{"compound": "Sn2AuNi2Pd", "space_group": "Cmmm", "method": "HSE06", "theoretical band gap [eV]": 0.00}
{"compound": "YInSc2N4", "space_group": "R-3m", "method": "r2SCAN", "hole mass (harmonic mean over directions) [m_e]": 0.423}